Calculated properties

| Compound | Space group | Theory | Result |
|---|---|---|---|
| orthorhombic As3LaO9 | C2221, No. 20 | r2SCAN | powder SHG coefficient 0.55 pm/V; maximum second-order NLO coefficient d for co-polarized fundamental and SH waves 0.75 pm/V; nonlinear optical Miller delta δM 0.068 pm/V |
| monoclinic BiO6Re2 | C2/c, No. 15 | HSE06 + spin-orbit coupling | Seebeck coefficient at zero doping and T = 300 K -11 μV/K; Seebeck coefficient at zero doping and T = 600 K -13 μV/K; Seebeck coefficient at zero doping and T = 900 K -8 μV/K |